CF4 on anatase TiO2(101) after fluorination to 5.2 terminal and 5.2 bridging F per nm², molecularly adsorbed at 0.86 per nm² by r2SCAN+rVV10 (remark: not checked against measurements) → adsorption energy (negative if bound) -0.24 eV
zircon (ZrSiO4), substitutional Au on the Zr site (Au_Zr) by r2SCAN with HSE06 band edges (remark: spin-orbit coupling matters here, and is left out; less sure for a partly filled d or f shell; the host's gap may be too narrow) → (2-/3-) thermodynamic transition level above the valence band edge 4.80 eV, (2-/3-) thermodynamic transition level below the conduction band edge 1.65 eV
β-Si3N4(0001) with 6.0 NH2 and 6.0 NH per nm², etch step (*N)2(*NH)Ti(NH2) + HCl(g) → (*N)2(*NH)TiCl + NH3(g) (HCl replacing NH2; Ti in place of the reacting Si atom), 1.50 nm² cell by HSE06-D3(BJ)//r2SCAN+rVV10 with a CCSD(T) cluster correction (remark: not checked against measurements) → adsorbed product complex energy with respect to the isolated reactants -1.44 eV
3C-carborundum (F-43m, No. 216), substitutional W on the Si site (W_Si), net spin moment: 0 μB for charge +2, 1 μB for charge +1 by DD-r2SCAN + one-dimensional multiphonon theory with HSE06 coupling (remark: other routes probably dominate; such values missed their lab check badly, and real capture can be far faster) → hole capture cross-section σp at 300 K via direct multiphonon emission, defect charge q = +1 before capture 1e-24 cm²
amorphous In2O3, O atom (bonded to 3 In; 2.69 Å from the defect) at interstitial H (charge -1; as H on metal; nearest metals In at 1.9 Å, In at 2.0 Å, In at 2.9 Å, In at 3.3 Å and In at 3.4 Å) by HSE06 on r2SCAN geometries (remark: such values missed their lab check; a learned potential made the glass; the structure isn't a minimum in HSE06; usually not the lowest form at this charge) → ¹⁷O NMR quadrupolar coupling parameter C_Q 5.73 MHz
O interstitial in amorphous In-Ga-O (In:Ga = 3:1) by r2SCAN meta-GGA (remark: a learned potential made the glass; not checked against measurements; it may sooner change its charge at some sites; a lower hop is often missed) → standard deviation over sites of the lowest single-hop barrier (charge -2, the spare oxide ion moves on) 0.34 eV
anatase TiO2 supercell of 16 formula units with 1 Gd substituting for Ti and 1 F for O, minimum-energy configuration among those sampled, fully optimized, Pm symmetry, axes as in undistorted anatase, ordered a ≤ b by DFT (PBEsol) (remark: not checked against measurements; functionals give different space groups; includes local shifts around the defects) → mean Ti polar displacement ⟨ua⟩ 0.000 Å, mean polar off-centring of titanium along the b axis 0.010 Å, c component of the average Ti polar displacement 0.022 Å
Pbcn-phase HfO2 with Mg and W substituting 6.25% and 6.25% of the cations, respectively, unstressed, disorder represented by a single Hf28Mg2W2O64 quasirandom cell by r2SCAN meta-GGA (remark: not checked against measurements) → pseudocubic lattice parameter, shortest axis 4.878 Å, intermediate axis length of the pseudocubic unit cell 5.206 Å, longest edge of the pseudocubic cell 5.735 Å
the reactant complex of the gas-phase ligand exchange Ir(EtCp)(CO)2 + AlCl3 → IrCl(CO)2 + Al(EtCp)Cl2, singlet by r2SCAN-D4//ωB97X-D3(BJ) (remark: not checked against measurements) → ΔH_298 with respect to the isolated reactants -125.8 kJ/mol
hydroxylated (0001) surface of α-Al2O3 with a bridging OH density of 15.3 nm⁻², N atom (in a molecule with no bond to the surface; bonded to H and 2 Si; donating an H bond to O) of intact adsorbed SiMe3(NHSiMe3), surface concentration Γ = 0.73 nm⁻² by PBEsol ΔSCF on r2SCAN+rVV10 geometries (remark: its lab check passed, but had no case like this) → binding energy Eb of the nitrogen 1s level with respect to the vacuum level of the surface without adsorbates (calibrated to one measured line) 402.03 eV
GaAlAs2 (P-4m2) with Si on 6.25% of the Ga sites (6.8×10²⁰ cm⁻³), ordered alloy, periodic array of neutral dopants, at the undoped r2SCAN lattice, no spin-orbit coupling by HSE06 on r2SCAN geometries (remark: this method missed its lab check; the sampled k-points may miss some valleys) → absorption-edge blueshift for the pristine host with as many added electrons and a uniform compensating background 0.335 eV, m*e,opt of the undoped host at matched carrier density with jellium compensation 0.323 mₑ, bare plasma frequency ωp of the dopant-free host with equally many electrons in jellium 1.71 eV
2H-MoSe2 (P63/mmc) with Te on 6.25% of the Se sites (2.0×10²¹ cm⁻³), bulk layered crystal, periodic array of neutral dopants, at the undoped r2SCAN+rVV10 lattice, site symmetry 3m by r2SCAN+rVV10 (remark: not checked against measurements) → mean Te nearest-neighbour bond length 2.696 Å, Te offset from the regular lattice position 0.17 Å, mean NN distance dNN of the replaced atom (undoped host) 2.530 Å
HfZrO4 (hafnium zirconate) (Pc, No. 7), La–Sc defect pair (La_Zr–Sc_Hf), polar orthorhombic phase, Hf and Zr in alternate (001) planes, charge -1, spin 1/2, about C1 symmetry, nucleus: Zr with 7 O at 2.03 to 2.28 Å, 2.09 Å from the atom with the most spin by DD-PBE0 on HSE06 geometries (remark: this charge is never the stable one; the isotropic part is numerically unsure by about 3 MHz; the isotropic part lacks core polarization) → isotropic hyperfine parameter a for zirconium-91 14.2 MHz
thermal ALD of HfSi with HfCl4 precursor followed by SiH3Cl co-reactant on HfSi(210) (Si termination, cell with b < c < a), doses: 10 Pa for 2 s then 100 Pa for 10 s, with 5 s purges by a mean-field microkinetic model on RPBE//rev-vdW-DF2 (worse than guessing on published processes) (remark: this model missed its lab check; some by-products' volatility is assumed; no growth of HfSi; that may be false, as this functional puts deposition too far uphill) → net Hf growth per cycle at 100 °C 0.00 atoms/nm², net Si growth per cycle at 100 °C 0.00 atoms/nm², net Hf growth per cycle at 200 °C 0.00 atoms/nm², net Si growth per cycle at 200 °C 0.00 atoms/nm², net Hf growth per cycle at 300 °C 0.00 atoms/nm², net Si growth per cycle at 300 °C 0.00 atoms/nm²
amorphous In-Ga oxide (In:Ga = 1:2), O atom (neighbours Ga at 1.83 Å (which has 4 O), Ga at 1.86 Å (4 O), Ga at 1.94 Å (3 O); 3.0 Å from the defect) at an O vacancy (charge 0; the missing O was bonded to 1 In and 2 Ga; nearest metals Ga at 1.6 Å, Ga at 1.7 Å, In at 2.2 Å, In at 3.3 Å and Ga at 3.5 Å), 1 eV broadening, energy scale calibrated to ZnO's measured peak by LAK with a full core hole on r2SCAN geometries (remark: not checked against measurements; a learned potential made the glass) → O K-edge XANES peak height (absolute cross section, peak 1 of 3) 1.23 Mb, peak absorption cross section at the oxygen K edge (2nd peak out of 3) 0.77 Mb, peak absorption cross section σ_peak at the oxygen K edge (3rd peak out of 3) 0.41 Mb
LiNbO3-type lithium metatantalate, substitutional Ni on the Ta site (Ni_Ta) by G0W0@r2SCAN + r2SCAN relaxation energies (remark: less sure for a partly filled d or f shell; the host's gap is unsure; not converged with the cell's size; not checked against measurements) → (2+/+) thermodynamic transition level above the valence band edge 1.09 eV, (+/-) thermodynamic transition level above the valence band edge 1.27 eV